Computed values

In5GaP6 (space group P3m1), -1% (0001) biaxial strain | GFN1-xTB (tight binding) | E_strain: 2.104 meV/atom | direction-averaged in-plane stress σ_ip (positive for tension): -1.314 GPa
GaAl5As6 (space group Pmm2), +1.2% (001) biaxial strain | LDA | E_strain: 2.197 meV/atom | direction-averaged in-plane stress σ_ip (positive for tension): 1.308 GPa
Nb5Ni (space group Cmmm), +2% [001] uniaxial strain, lateral dimensions fixed | MACE-MPA-0 (machine-learned potential) | E_strain: 5.236 meV/atom | σ_uniaxial (tensile > 0): 4.766 GPa
YPd5Al4 (space group P4/mmm), -1.5% [100] uniaxial strain | PBEsol (remark: doubtful: the k-mesh, or the interpolation on it, may be too coarse) | E_strain: 1.398 meV/atom | σ_uniaxial (tensile > 0): -1.907 GPa
GeAsSe (space group Pnna), +4.5% uniaxial strain along [100] | r2SCAN+D3(BJ) | E_strain: 8.017 meV/atom | σ_uniaxial (tensile > 0): 2.343 GPa
TiS3 (space group P2_1/m), [100], [010] shear strain component = +5.4% | LDA | E_strain: 4.696 meV/atom | shear stress: 1.684 GPa
Li2CdSiTe4 (space group I-42m), -1.5% [001] uniaxial strain | PBEsol | E_strain: 0.434 meV/atom | σ_uniaxial (tensile > 0): -0.307 GPa
Ta6Al7 (space group R-3m), -3% [11-20] uniaxial strain, lateral dimensions fixed | EAM (force field) | E_strain: 8.807 meV/atom | σ_uniaxial (tensile > 0): -5.480 GPa
AgCu2O4 (space group Imma), -0.5% (010) biaxial strain | PET-OMat-S (machine-learned potential) | E_strain: 0.293 meV/atom | direction-averaged in-plane stress σ_ip (positive for tension): -0.676 GPa
CuCrO4 (space group Cmcm), +1.6% [100] uniaxial strain, lateral dimensions fixed | PET-OMat-S (machine-learned potential) | E_strain: 1.444 meV/atom | σ_uniaxial (tensile > 0): 2.298 GPa
tetragonal SiS2 (space group I-42d), [110], [001] shear strain component = +3.6% | r²SCAN | E_strain: 3.287 meV/atom | shear stress: 1.310 GPa
ordered Hf1.5Ti0.5N (space group Amm2), -1% (001) biaxial strain | PET-OMAD-S (machine-learned potential) | E_strain: 3.275 meV/atom | direction-averaged in-plane stress σ_ip (positive for tension): -3.621 GPa
ordered Hg0.25Zn0.75S (space group P3m1), +2% (0001) biaxial strain | Stillinger-Weber (force field) | E_strain: 6.870 meV/atom | direction-averaged in-plane stress σ_ip (positive for tension): 2.682 GPa
TaTiMn4B2 (space group Amm2), +2.4% [100] uniaxial strain, lateral dimensions fixed | CHGNet 0.3.0 (machine-learned potential) (remark: doubtful: it relaxed to a cell whose proportions differ from the given one's by over 8%) | E_strain: 5.625 meV/atom | σ_uniaxial (tensile > 0): 6.703 GPa
ordered Al0.5Ga0.5N (space group P3m1), -2.4% [0001] uniaxial strain | MACE-MPA-0+D3(BJ) (machine-learned potential) | E_strain: 6.228 meV/atom | σ_uniaxial (tensile > 0): -7.074 GPa
InBi (space group P-6m2), -1% [0001] uniaxial strain | PBEsol (remark: doubtful) | E_strain: 0.485 meV/atom
CeCuHf2N4 (space group Cmcm), +1.6% biaxial strain in the (001) plane | MACE-MPA-0 (machine-learned potential) | E_strain: 7.318 meV/atom | direction-averaged in-plane stress σ_ip (positive for tension): 5.804 GPa
Ta11Cr (space group Cmmm), -0.8% (100) biaxial strain | PET-OMat-S (machine-learned potential) | E_strain: 1.311 meV/atom | direction-averaged in-plane stress σ_ip (positive for tension): -1.456 GPa
TiRuBr6 (space group P-31m), (0001)-plane biaxial strain: +1%, cell clamped out of plane | rev-vdW-DF2 | E_strain: 0.181 meV/atom | direction-averaged in-plane stress σ_ip (positive for tension): 0.301 GPa
Rb2Al2PbSn (space group P4mm), [110], [001] shear strain component = +2.25% | MACE-MPA-0 (machine-learned potential) | E_strain: 0.495 meV/atom | shear stress: 0.208 GPa
ordered ZnS0.5Se0.5 (space group Cm), +0.5% [100] uniaxial strain | Stillinger-Weber (force field) | E_strain: 0.136 meV/atom | σ_uniaxial (tensile > 0): 0.419 GPa
Co4Cu3 (space group I4/mmm), -3% [100] uniaxial strain, lateral dimensions fixed | MEAM (force field) | E_strain: 10.14 meV/atom | σ_uniaxial (tensile > 0): -9.924 GPa
AgPtCuAl5 (space group P4mm), +1.5% [001] uniaxial strain | EAM (force field) (remark: doubtful: it relaxed to a cell whose proportions differ from the given one's by over 8%) | E_strain: 0.566 meV/atom | σ_uniaxial (tensile > 0): 0.755 GPa
87R-SiC, -2.4% (11-20) biaxial strain | PET-OMat-S+D3(BJ) (machine-learned potential) | E_strain: 21.08 meV/atom | direction-averaged in-plane stress σ_ip (positive for tension): -13.93 GPa